Simulation summary

compound, space group, case, functional, remark, result
K2NiF4-type calcium orthogermanate, -, +0.75% biaxial strain in the (001) plane, PBEsol, -, harmonic mean of the directional hole effective masses 1.227 m_0; ΔE vs. the undeformed cell 0.963 meV per atom; avg. in-plane stress (+ = tension) 1.826 GPa
beta-krypton difluoride, -, -, r²SCAN+D3(BJ), -, harmonic mean of the directional hole effective masses 2.253 m_0
tetragonal Hf2SrBaO6, P4/mmm, -, r²SCAN+rVV10, doubtful, harmonic mean of the directional hole effective masses 1.235 m_0
SbAs5S3Se6, Cm, -, r²SCAN+D3(BJ), -, harmonic mean of the directional hole effective masses 0.369 m_0
cubic BiBa2AsO6, Fm-3m, -, LDA, doubtful, harmonic mean of the directional hole effective masses 0.763 m_0
triclinic C15H10O2, P-1, at 3 GPa, non-SCC DFTB+LJ (tight binding), doubtful, harmonic mean of the directional hole effective masses 6.820 m_0
monoclinic Hg2Cs2Te3, C2/m, -, r²SCAN, -, harmonic mean of the directional hole effective masses 0.467 m_0
rhombohedral LaFCl2, R3m, -, r²SCAN, -, harmonic mean of the directional hole effective masses 1.317 m_0
rhombohedral Zn3CdS3Te, R3m, -, LDA, -, harmonic mean of the directional hole effective masses 0.307 m_0; Voigt–Reuss–Hill shear modulus 25.50 GPa; Hill-averaged Young's modulus 67.92 GPa; c11 108.9 GPa; c12 54.01 GPa
orthorhombic oxygen difluoride, Pnma, at 4 GPa, LDA, doubtful, harmonic mean of the directional hole effective masses 3.449 m_0
rhombohedral CS14, R-3m, -, r²SCAN-L, -, harmonic mean of the directional hole effective masses 3.305 m_0
In3AlP3As, Cm, "+2.4% biaxial strain in the (010) plane, other dimensions held", r²SCAN, -, harmonic mean of the directional hole effective masses 0.184 m_0; ΔE vs. the undeformed cell 14.42 meV per atom; avg. in-plane stress (+ = tension) 3.668 GPa
tetragonal MnMgSe2, P-4m2, +2% biaxial strain in the (001) plane, PBEsol, -, "harmonic mean of the directional hole effective masses 0.352 m_0; maximum spin magnetic moment on a single atom 4.283 Bohr magnetons; E_MCA (positive: easy axis, negative: easy plane) 0.031 meV per atom; MAE per unit volume (positive for easy-axis anisotropy) 0.195 MJ/m³; orbital moment m_orb of the most strongly magnetic element 0.012 Bohr magnetons; ΔE vs. the undeformed cell 2.377 meV per atom"
AlN, Fm-3m, -1% uniaxial strain along [110], PBEsol, -, harmonic mean of the directional hole effective masses 0.593 m_0; ΔE vs. the undeformed cell 1.520 meV per atom; σ_uniaxial (tensile > 0) -5.771 GPa
monoclinic Al2GaIn3As6, Cm, -, r²SCAN, -, harmonic mean of the directional hole effective masses 0.144 m_0; median energy of optical transitions 4.160 eV
H4MnP3NS6, R3, -, r²SCAN, doubtful, harmonic mean of the directional hole effective masses 4.340 m_0